First-principles data

The etch step (*O)SiF3 + HCl(g) + H2O(g) → *OH + H2O(g) + SiClF3(g) (HCl breaking the last Si-O back bond, with H2O as the proton's relay; once the site has reacted with 2 HF) on a-SiO2 with 4.1 OH/nm² (Si site with initial d(Si–F) = 1.56, 1.57, 1.57 Å and d(Si–O) = 1.60 Å, 1.45 nm² supercell) was studied in r2SCAN+rVV10 (remark: one patch of a glass that a learned potential made; one site of one small amorphous model; the surface is metastable, as it has a lower form), where its length of the newly formed O-H bond in the product equals 0.97 Å.